Simulation summary

[PET-MAD-S 1.6 (machine-learned potential)] Sc2Se3 (Fddd): formation energy = -1.98 eV per atom
[SCAN] MnBiSbO6 (P312) (remark: doubtful: it includes the strain energy of another functional's geometry): formation energy = -1.35 eV per atom
[r2SCAN] TaH (Cccm): formation energy = -0.21 eV per atom
[MACE-MPA-0 (machine-learned potential)] CsNO3 (R3m): formation energy = -1.19 eV per atom; vs experiment: CsNO3 (P31): formation enthalpy -121.14 kcal/mol (298 K)
[MACE-MPA-0 (machine-learned potential)] Bi2Sn2O7 (C2/m): formation energy = -1.51 eV per atom
[LDA] In5NP3As (Imm2) (remark: doubtful: it includes the strain energy of another functional's geometry): formation energy = -0.12 eV per atom
[PBEsol] Ti3WIn2 (P4/mmm): formation energy = -0.21 eV per atom
[MS0] InGaAl2Sb4 (P-42m): formation energy = -0.19 eV per atom
[PBEsol] ScMnCuPt (F-43m): formation energy = -0.40 eV per atom
[rVV10] Cu2Ga2S3Se (Cm): formation energy = -0.45 eV per atom
[PBEsol] Ta3NbAsSb3 (Cm): formation energy = -0.19 eV per atom
[N12] LaLuScAu3 (I4/mmm) (remark: doubtful: it includes the strain energy of another functional's geometry): formation energy = -0.69 eV per atom
[LDA] Ga2BiSbO8 (Immm): formation energy = -1.79 eV per atom
[r2SCAN] AlNb2GaSb2 (P-4m2): formation energy = -0.29 eV per atom
[SOGGA] Cu3Sc3SeS5 (P31m) (remark: doubtful: it relaxed to a cell whose proportions differ from the given one's by over 8%): formation energy = -1.08 eV per atom
[optB86b-vdW] Ta2Al5Co (Cmmm) (remark: not the ground state; doubtful: it includes the strain energy of another functional's geometry): formation energy = -0.17 eV per atom
[PBEsol] MgY3C (Pm-3m): formation energy = -0.23 eV per atom
[LDA] Pt2Ni2AgIrAl6 (I4mm) (remark: doubtful: it includes the strain energy of another functional's geometry): formation energy = -0.69 eV per atom
[optPBE-vdW] HfTa2W3C6 (P4/mmm): formation energy = -0.31 eV per atom
[r2SCAN] ordered Hg0.5Cd0.5Se (Pmc2_1): formation energy = -0.50 eV per atom
[LDA] Pb4CdSTe4 (R-3m): formation energy = -0.41 eV per atom
[r2SCAN] MgCdZnO3 (P-3m1): formation energy = -1.88 eV per atom
[LDA] PdNiSn2 (P4/mmm) (remark: doubtful: it includes the strain energy of another functional's geometry): formation energy = -0.15 eV per atom
[vdW-DF-cx] CsInS2 (C2/c) (remark: doubtful: it includes the strain energy of another functional's geometry): formation energy = -1.03 eV per atom
[PBEsol] MgMoN2 (P63/mmc): formation energy = -1.04 eV per atom
[r2SCAN] Tl2PbICl3 (Cm) (remark: doubtful: it relaxed to a cell whose proportions differ from the given one's by over 8%): formation energy = -1.14 eV per atom
[MACE-MPA-0 (machine-learned potential)] Sn2Ge3C (P3m1): formation energy = 0.38 eV per atom
[MS-B86bl] Mg3STe2 (P-3m1): formation energy = -0.98 eV per atom
[PBEsol] Cu6Al2B (Fm-3m): formation energy = 0.02 eV per atom
[PET-MAD-S 1.6 (machine-learned potential)] Fr2ZnF5 (P4/mmm): formation energy = -2.65 eV per atom
[r2SCAN+D3(BJ)] HfZrPtS6 (P3m1): formation energy = -1.43 eV per atom
[PET-MAD-S 1.6 (machine-learned potential)] Ga5AlP3As3 (P3m1): formation energy = -0.51 eV per atom